clean Ag(111), ordered monolayer of the sulfonic acid C12H26O3S (R-SO3H → RSO3* + ½ H2, R = dodecyl), packing density 3.47 molecules/nm², 1 per supercell by optB88-vdW on rev-vdW-DF2 geometries (remark: not checked against measurements) => SAM formation energy per molecule vs the unfunctionalized surface and gas-phase precursor (negative if exothermic) -2.25 eV
β-gallium oxide, C_O-Li_i associate, charge 0, spin 1/2, on the O site with 4 Ga at a mean 2.01 Å, about C1 symmetry, nucleus: O with 4 Ga at 1.87 to 2.12 Å, 3.09 Å from the atom with the most spin by DD-PBE0 on HSE06 geometries (remark: this charge is never the stable one) => isotropic ¹⁷O hyperfine constant A_iso -18.5 MHz, anisotropic ¹⁷O hyperfine coupling constant b (A∥ = a + 2b) -6.43 MHz, ¹⁷O nuclear quadrupole coupling e²Qq/h -2.40 MHz, site spin magnetisation (Voronoi-cell integration) 0.039 electrons
Sn at the (11-23)[1-100] symmetric tilt grain boundary in hcp Ru, dopant on Ru site, 3.63 dopant atoms/nm² by PBEsol + Landauer transport (remark: the same calculation in r2SCAN missed its lab check on pure metals' clean boundaries; may not be converged) => impurity-induced excess boundary resistance (resistance × area) 0.040 fΩ m², area-normalized resistance 0.688 fΩ m², average electron reflection coefficient 54.4 %, ballistic Landauer conductance per unit area 0.7900 ×10¹⁵ S/m²
ScAl [Pm-3m] by r2SCAN (remark: not checked against measurements) => bulk Sharvin conductance per unit area in the [111] direction at 300 K 0.380 ×10¹⁵ S/m²
fivefold-coordinated site on ScF3(100), ligand transfer F* + Al(CH3)3 → CH3* + AlF(CH3)2, which hands CH3 to a top Sc atom (originally bonded to 5 F), surface unit cell of 1.62 nm² by r2SCAN+rVV10 (remark: this method missed its lab check on barriers; a lower path may exist; no saddle was found) => E(TS) − E(adsorbed state) 2.63 eV
the gas-phase oxidative addition TaHCp2 + H2O → TaH2Cp2(OH) by PBE0-D3(BJ)//ωB97X-D3(BJ) (remark: the same calculation in ωB97M-V missed its lab check on activation energies; strong spin-orbit coupling is left out) => ΔH‡ (298 K, singlet path, vs. separated reactants) 4.9 kJ mol⁻¹
TiN(111), with a full layer of NH in the places of the next N, O atom (bonded to O, and to Ti of the surface; one of 2 alike) of intact adsorbed O3, coverage 1.08 per nm² by r2SCAN ΔSCF on r2SCAN+rVV10 geometries (remark: its lab check passed, but had no case like this; an idealized termination; at best metastable, as a reacted form is lower; a bond of the surface opens) => O 1s core-level binding energy relative to EF (calibrated against one experimental peak) 531.24 eV
single Rh adatom at a close-packed step of Pt(100) by transition-state theory on r2SCAN+rVV10 (remark: this method missed its lab check on barriers; functionals disagree on its spin; the prefactor is assumed, and may be tenfold off) => exchange-mediated step-descent rate per path, 25 °C 0.044 s⁻¹, exchange-mediated step-descent rate per path, 100 °C 27 s⁻¹, exchange-mediated step-descent rate per path, 250 °C 40000 s⁻¹, exchange-mediated step-descent rate per path, 400 °C 2.3e+06 s⁻¹
aqueous conversion of [Bi(C2O4)(OH)(H2O)3] (pentagonal pyramidal, singlet, ligand bound by 2 carboxyl O) to [Bi(C2O4)(OH)(H2O)] (seesaw, singlet, ligand bound by 2 carboxyl O), balanced by liquid water; ligand, in any protonation state: oxalate by PBE0-D3(BJ)/SMD//B3LYP-D4 with no outer waters (remark: not checked against measurements) => standard Gibbs free energy change at 25 °C -6.5 kJ mol⁻¹
substitutional Pd at a site 4.0 Å below the Rh(110) surface by BEEF-vdW on rescaled rev-vdW-DF2 geometries (remark: the same calculation in rev-vdW-DF2 missed its lab check on pure metals) => ΔE_sub (Pd from Pd(s), Rh to Rh(s)) 0.30 eV, E_segr from a like site at 5.2 Å depth to this site (negative if exothermic) -0.01 eV
CH3O adsorbed on Ir(100), 1.19 nm² surface supercell by RPBE//rev-vdW-DF2 (remark: a forced packing, past saturation) => mean energy of formation per adspecies at a surface density of 10.9 nm⁻², relative to CH4(g), H2O(g) and H2(g) 2.49 eV
indium gallium oxide (amorphous, 1 In per 1 Ga), In atom (bonded to 6 O; to 5 O without the defect; 2.53 Å from the defect) at interstitial H (charge -1; as a hydroxyl; nearest metals In at 2.5 Å, In at 2.5 Å, In at 2.6 Å, In at 2.8 Å and Ga at 3.0 Å) by r2SCAN (remark: such values missed their lab check, which had only other elements; a learned potential made the glass; metals trap two of the electrons, and in HSE06 such forms are almost never as stable as charge +1; includes a lasting rearrangement of the glass) => ¹¹⁵In NMR quadrupolar coupling parameter C_Q 237 MHz, electric-field-gradient (EFG) asymmetry η 0.72